Computed values

G0W0@ωB97X-D3(BJ)//ωB97X-D3(BJ) run on gaseous MoCl5(NMe3), name: pentachloro(trimethylamine)molybdenum (remark: not checked against measurements) finished: ionisation energy of occupied level 25, counted from the highest, degenerate levels grouped = 25.2 eV, ionisation energy of occupied level 26, counted from the highest, degenerate levels grouped = 29.8 eV
DFT (PBEsol) run on polar orthorhombic (Pca21) ZrO2 with Zn on 3.12% of the cation sites and compensating vacancies on 1.56% of the O sites, (001) film at +2% biaxial strain, one quasi-random Zr31ZnO63 cell (remark: not checked against measurements) finished: mean static dielectric constant at fixed strain = 28.9, clamped out-of-plane dielectric constant of the film (static) = 30.3, tr(ε_∞)/3 = 5.45, low-frequency dielectric constant along [100], the long axis, at constant strain = 23.5, b-axis static k value at fixed strain = 32.8, polar-axis (c) static dielectric constant, strain-clamped = 30.3
HSE06-D3//r²SCAN+rVV10 run on InMe3 adsorbed on α-cristobalite SiO2(101) with 4.9 OCH3 per nm², coverage 0.61 per nm², reacted: split into InC2H6 (on O) and C2H6 (with CH3 from the surface, unbound), 1 In-C bond opened (remark: not checked against measurements; other products may be lower) finished: ΔE_ads, reactive, from the gas phase (exothermic < 0) = -2.26 eV
r²SCAN with HSE06 band edges run on ordered AlSb0.125As0.875 (space group F-43m), iron interstitial defect (Fe_i), ordered alloy, chemical potentials referenced to the elemental phases (remark: a lower state may be missing; not checked against measurements) finished: defect formation energy with E_F halfway between the VBM and CBM = 1.90 eV, thermodynamically stable charge state at E_F = E_VBM + E_g/2 = 1 e
DFT (r2SCAN) run on La-doped monoclinic ZrO2 (P21/c) with La on 6.25% of cation sites and charge-compensating vacancies on 1.56% of O sites, Zr30La2O63 SQS supercell, one configuration, matched to the polar phase's (001) plane at -3% biaxial strain, own lowest-energy orientation (remark: not checked against measurements) finished: ΔE relative to the polar Pca2_1 film = -13.0 meV per formula unit
PBEsol on HSE06 geometries run on Al2O3-covered 4H-SiC(0001), O vacancy (charge 0; 2.1 Å into the amorphous Al2O3 from the interface at the C face (000-1) of 4H-SiC; nearest its centre are Al at 1.5 Å, Al at 1.7 Å and O at 2.0 Å) in a stack (remark: atoms' shifts narrowly missed their lab check; one small model of the interface) finished: initial-state contribution to the defect-induced Al 2p binding-energy shift of an atom 1.5 Å from the defect's center = -0.17 eV, initial-state contribution to the defect-induced Al 2p binding-energy shift of an atom 1.7 Å from the defect's center = -0.04 eV, initial-state contribution to the defect-induced O 1s binding-energy shift of an atom 2.0 Å from the defect's center = 1.15 eV, initial-state contribution to the defect-induced Al 2p binding-energy shift of an atom 2.1 Å from the defect's center = 0.50 eV, initial-state contribution to the defect-induced O 1s binding-energy shift of an atom 2.3 Å from the defect's center = 0.15 eV, initial-state contribution to the defect-induced O 1s binding-energy shift of an atom 2.5 Å from the defect's center = 0.14 eV
DFT (r2SCAN) run on Si_Ta substitutional defect at the (10-12) twin boundary in WC-type TaN, one solute per 0.69 nm² of GB, occupying the most loosely packed Ta site (remark: not checked against measurements) finished: energy change on moving the solute from a substitutional site in bulk TaN to the segregation site = -1.99 eV
ωB97M-V/SMD//B3LYP-D4 run on reaction of the HF2⁻ anion with SiF3–OSiH3 (model compound for SiO2) that cleaves the Si–O linkage in water, 4 additional explicit water molecules, 1 M etchant, associative pathway, not the lowest path found (remark: this method missed its lab check) finished: Δ‡G at 25 °C (greatest increase from the reactants or any preceding local minimum) = 27.7 kJ/mol
RPBE//rev-vdW-DF2 run on HI(ads) → H(ads) + I(ads) on Ni/Si-terminated NiSi(111) with a preadsorbed I coverage of 6.0 nm⁻², surface cell area 1.16 nm² (remark: the clean surface was searched harder than the layer; the clean surface's value is doubtful) finished: difference in gas-referenced transition-state energy between the covered and clean surfaces (covered − clean) = 1.20 eV
ωB97M-V/SMD//B3LYP-D4 run on 1st intermediate of Ge-Si cleavage by aq. OH⁻ (Ge(SiH3)(OH)2-SiH3, cluster model for SiGe), 1 further explicit water, etchant at 1 mol/L, associative path; at this point: adduct finished: Wiberg bond index of the Ge–Si bond to the leaving group = 0.93, IAO charge on the central Ge atom = 0.89 e, intrinsic atomic orbital (IAO) charge of the departing silicon = 0.38 e
hybrid DFT (HSE06) run on diamond cubic Si (space group Fd-3m), Au on Si's site next to S on Si's site, charge 0, spin 1/2, about Cs symmetry, nucleus: Si with 4 Si at 2.35 to 2.36 Å, 5.86 Å from the atom with the most spin, mean of 2 alike (remark: the isotropic part lacks core polarization) finished: isotropic HFCC of ²⁹Si = -10.7 MHz, silicon-29 dipolar hyperfine coupling constant (A∥ − A_iso)/2 = -1.88 MHz
r²SCAN-D4/SMD//B3LYP-D4 with no outer waters run on the aqueous conversion of [Fe(C10H13N2O8)(H2O)] (distorted octahedral, sextet, ligand bound by 2 amine N and 3 carboxyl O, protonated at carboxyl O) to [Fe(C10H13N2O8)] (octahedral, sextet, ligand bound by 2 amine N and 4 carboxyl O, protonated at carboxyl O), balanced by liquid water; ligand, in any protonation state: ethylenediaminetetraacetate (remark: not checked against measurements) finished: standard Gibbs free energy change at 25 °C = -2.4 kJ/mol
transition-state theory on r²SCAN+rVV10 run on MgSiO3 in non-crystalline form, one N2 molecule, at one cell's bottleneck, in a ring of 2 Mg, 4 Si and 6 O atoms, centred 1.88 Å from the nearest atom of the undisturbed glass, closest contact N to O 2.25 Å (remark: not checked against measurements; a learned potential made the glass; a lower path may be missing; uncertain by an order of magnitude or more; a real film may be far more permeable) finished: decimal logarithm of the permeability P (mol m⁻¹ s⁻¹ Pa⁻¹) of that simulation cell in the dilute-gas limit at 25 °C = -67.4, decimal logarithm of the permeability P (mol m⁻¹ s⁻¹ Pa⁻¹) of that simulation cell in the dilute-gas limit at 200 °C = -48.3, decimal logarithm of the permeability P (mol m⁻¹ s⁻¹ Pa⁻¹) of that simulation cell in the dilute-gas limit at 400 °C = -38.6, decimal logarithm of the permeability P (mol m⁻¹ s⁻¹ Pa⁻¹) of that simulation cell in the dilute-gas limit at 900 °C = -28.7
harmonic transition-state theory on r²SCAN+rVV10//rev-vdW-DF2 run on surface reaction HCOOH_ads → COOH_ads + H_ads on Ru(0001) with 5.9 × 10¹⁴ cm⁻² of preadsorbed CO, surface cell area 1.02 nm² (remark: the same calculation in rev-vdW-DF2 missed its lab check on clean surfaces' barriers; the barrier may be too high, as the path starts above the reactants' lowest state) finished: log10(k_f/s⁻¹) at 200 °C = 10.5, log10(k_f/s⁻¹) at 300 °C = 10.9, log10(k_f/s⁻¹) at 400 °C = 11.2, log10 of the site-normalized backward rate constant in s⁻¹ at unit coverages, 300 °C = 4.2
LAK ΔSCF on r²SCAN geometries run on a-InGaZnO (In:Ga:Zn = 2:1:3), metal with a share of the trapped electrons at interstitial H (charge -1; with two electrons trapped on metals) (remark: not checked against measurements; a learned potential made the glass; some sites may ionize in a larger cell; most sites include a lasting rearrangement of the glass; most sites are probably less stable than at charge +1) finished: Ga 2p binding energy shift scatter (1σ, 5 sites where the selected atom is Ga) = 0.20 eV
harmonic transition-state theory on r²SCAN+rVV10//rev-vdW-DF2 run on *Pt(CH2CHCH2)2 + *O → *Pt(CH2CHCH2)(CH2CCH2) + *OH on Pt(111) (remark: the same calculation in rev-vdW-DF2 missed its lab check on barriers) finished: log10 of the forward rate constant in site⁻¹ s⁻¹ at 200 °C and unit coverages = 0.4, log10 of the forward rate constant in site⁻¹ s⁻¹ at 300 °C and unit coverages = 2.8, log10 of the forward rate constant in site⁻¹ s⁻¹ at 400 °C and unit coverages = 4.4, log10 of the site-normalized backward rate constant in s⁻¹ at unit coverages, 300 °C = 2.4